Within BEEF-vdW, NiRuSc2 (#123) is found to have a density of states N(E) averaged over approximately EF ± 0.2 eV of 0.429 states/eV per atom.

ordered GaP0.2As0.6Sb0.2(010) (#44) (6.1-Å-thick slab) was studied in hybrid DFT (HSE06), where its CBM depth below vacuum equals 4.60 eV.

ordered Sc2PSe0.25S0.75 (#42) was studied in hybrid DFT (HSE06), where its formation energy from the elements equals -1.91 eV per atom.

In3TiZr4(100) (#139) (4.3-Å-thick slab) was studied in DFT-PBEsol, where its E_surf equals 1.53 J/m2.

A Sn-for-Ga substitution in GaS6Y3 (#36) (sublattice concentration 1/4) was studied in r²SCAN+D3(BJ)-ATM, where its net μ_spin per cell equals 1 Bohr magnetons and its largest atomic spin magnetic moment equals 0.212 Bohr magnetons.

Within sX-LDA, CuO3Si (#51) (remark: not the ground state) is found to have a theoretical energy separation between the highest filled and lowest empty states of 5.356 eV and a largest atomic spin magnetic moment of 0.828 Bohr magnetons.

Within DFT (r2SCAN), ordered Hf0.2Ti0.8N(110) (#139) (4.3-Å-thick slab) (remark: doubtful) is found to have a density of states N(E) averaged over approximately EF ± 0.2 eV of 0.521 states/eV per atom.

The (0001) surface of SnTe2 (P-3m1) (22.8 Å film) was studied in DFT-PBEsol, where its E_surf equals 0.17 J/m2.

Within DFT (r2SCAN), Co substituting for Ru in TiRu4Al3 (I4/mmm) (1 in 16) is found to have a density of states N(E) averaged over approximately EF ± 0.4 eV of 0.633 states/eV per atom.

Within DFT (r2SCAN), Bi substituting for Ag in Pd2AgTe4 (Fd-3m) (1 in 8) is found to have a lattice constant a of 11.53 Å, an average nearest-neighbor distance at the 4-coordinate dopant site of 2.957 Å and a relative change in volume per atom of 1.635 %.

Within DFT-PBEsol, Al8In(100) (#139) (8.8-Å-thick slab) is found to have an average nearest-neighbor distance of 2.682 Å, a vertical distance between the film's topmost and bottommost nuclei of 7.723 Å and a minimum interatomic distance of 2.589 Å.

A neutral Cu interstitial in GaAl4Sb5 (I-4) (30-atom cell) was studied in DFT-PBEsol, where its theoretical widest band gap in the vicinity of the Fermi level equals 0.446 eV and its theoretical energy separation between the highest filled and lowest empty states equals 0.000 eV. In the lab, Al0.8Ga0.2Sb (alloy, F-43m) shows a band gap of 1.49 eV (300 K, cast ingot, p-type 8.6e17 to 2.8e18 cm-3, optical).

CaP2Pd4(001) (#136) (7.4-Å-thick slab) was studied in hybrid DFT (HSE06), where its density of states N(E) averaged over approximately EF ± 0.2 eV equals 0.624 states/eV per atom.

Within r²SCAN+D4, ordered Sr3Al0.5Ga0.5O (#225) is found to have an average volume per atom of 27.0 Å³/atom.

MgRh4Se8(001) (#216) (5.2-Å-thick slab) was studied in DFT (r2SCAN), where its average nearest-neighbor distance equals 2.418 Å, its vertical distance between the film's topmost and bottommost nuclei equals 3.215 Å and its minimum interatomic distance equals 2.368 Å.

Within hybrid DFT (HSE06), Nb substituting for Ti in Hf3Ti2Sb3 (P63/mcm) (25% Nb) is found to have a density of states N(E) averaged over approximately EF ± 0.4 eV of 0.626 states/eV per atom.

Within PBEsol+DMFT, Pd substituting for Co in Heusler FeCo2Ge (Fm-3m) (1 in 16) is found to have a maximum dynamically screened moment of a d shell in the paramagnetic state of 2.591 Bohr magnetons and a maximum equal-time d-shell moment of 2.771 Bohr magnetons.

Within SevenNet-0 (machine-learned potential), ordered YCd0.5Mg0.5AsO (#115) is found to have an average volume per atom of 19.0 Å³/atom.

Within hybrid DFT (HSE06), AuHf2Pt(100) (#11) (10.2-Å-thick slab) is found to have a work function of 3.93 eV.

Within HISS, a nanosheet of Br2S2Zr (#12) (1L) is found to have a theoretical minimum direct band gap of 2.974 eV.

Pd3Pt (#187) was studied in DFT (r2SCAN), where its density of states N(E) averaged over approximately EF ± 0.4 eV equals 1.663 states/eV per atom.

Within mTASK, the (010) surface of Ag2SiTe3 (Cmc21) (7.6 Å film) is found to have a VBM depth below vacuum of 5.18 eV.

Within r²SCAN+SOC, AlRu4Ta3(110) (#123) (10.8-Å-thick slab) is found to have a density of states N(E) averaged over approximately EF ± 0.2 eV of 0.585 states/eV per atom.

Within DFT (r2SCAN), a Pb-for-Al substitution in orthorhombic AlO3Y (sublattice concentration 1/8) is found to have a lattice constant a of 5.489 Å, a b of 7.516 Å, a cell length c of 5.247 Å, an average nearest-neighbor distance at the 6-coordinate dopant site of 2.219 Å and a relative change in volume per atom of 6.354 %.